Simulation summary

compound & symmetry & system & theory & remark & result \\
\hline
monoclinic As1 Ge1 La4 Se2 & P2/m & - & HSE06 & - & electronic density of states near the Fermi level (within about 0.2 eV) 0.214 states/eV per atom \\
monoclinic Ca3 O12 Sr1 & C2 & - & vdW-DF3-opt2 & - & conduction-band effective mass 1.61 m_e \\
orthorhombic Cd2 Mg3 S3 Se2 & Imm2 & - & PET-OMAD-S (machine-learned potential) & - & Voigt–Reuss–Hill shear modulus 15.65 GPa; Young's modulus (Voigt–Reuss–Hill average) 42.78 GPa; Hill-averaged Poisson ratio 0.366; longitudinal wave speed cL in a polycrystal 4.477 km s⁻¹; S-wave velocity of the polycrystalline material 2.055 km s⁻¹; Debye temperature derived from elastic moduli 236.7 K \\
orthorhombic Al2 Po1 Te2 & Imm2 & - & PBEsol & - & S-wave velocity of the polycrystalline material 1.720 km s⁻¹; Debye temperature derived from elastic moduli 178.9 K \\
AuGeSb & P213 & - & PET-MAD-S 1.6 (machine-learned potential) & - & longitudinal wave speed cL in a polycrystal 3.769 km s⁻¹; S-wave velocity of the polycrystalline material 1.954 km s⁻¹; Debye temperature derived from elastic moduli 231.6 K \\
tetragonal Ge2 Mn2 Yb1 & I4/mmm & +1.6% biaxial strain in the (001) plane & r2SCAN & not the ground state & out-of-plane strain normal to (001) -1.011 % \\
tetragonal Ba2 Hg1 N1 Ru1 & P4/mmm & - & LDA & - & electronic density of states near the Fermi level (within about 0.2 eV) 0.538 states/eV per atom; Voigt–Reuss–Hill shear modulus 35.97 GPa; Young's modulus (Voigt–Reuss–Hill average) 93.35 GPa; stiffness matrix element C11 127.3 GPa; stiffness matrix element C12 18.53 GPa; stiffness matrix element C13 38.84 GPa \\
NpRh2Ge2 & I4/mmm & +0.5% biaxial strain in the (110) plane & PBEsol & - & out-of-plane strain normal to (110) -0.286 % \\
HfTiAu2 & C2/m & +3.6% uniaxial strain along [100], other dimensions held & HSE06 & - & theoretical band gap 0.0 eV \\
Ca2Sb2O7 & P21 & - & r²SCAN+D3(BJ)-ATM & - & lowest optical-branch frequency at the BZ center (negative for an imaginary mode) 54.58 cm^-1 \\
hexagonal Ge1 Sb2 Zr6 & P6̄2m & P-62m order with 42% unlike pairs & LDA & doubtful: it includes the strain energy of another functional's geometry & energy relative to the P6̄2m ordering with 50% unlike pairs 79.79 meV/atom \\
Ruddlesden-Popper Ba2ZrO4 & I4/mmm & +3% uniaxial strain along [001], other dimensions held & HSE06+BSE & doubtful: the reference from which the result counts may be unsound & lowest direct exciton binding energy 0.490 eV \\